First-principles data

With HSE06, we obtain for a Ca-on-Rb substitution (CaRb) in Rb<sub>2</sub>LiInF<sub>6</sub> in Fm-3m (sublattice concentration 1/8) (remark: doubtful: it includes the strain energy of another functional's geometry) a substitution energy of -0.21 eV.

With r2SCAN, we obtain for the (11-20) surface of Ge3Si2C in P3m1 (5.5 Å film) an E<sub>surf</sub> of 0.62 J m-2.

With vdW-DF3-opt2, we obtain for Mg<sub>3</sub>WN<sub>3</sub> in Cmcm a calculated E<sub>gap</sub> of 0.00 eV.

With HSE12, we obtain for an O-on-Cl substitution (OCl) (6-fold site) in Tl<sub>5</sub>Cl<sub>3</sub>Br<sub>2</sub> in C2/m (dopant: O, 16.7%) a calculated highest occupied to lowest unoccupied eigenvalue gap of 1.656 eV, a net spin magnetic moment per cell of 1 μB and a maximum local spin moment of 0.592 μB.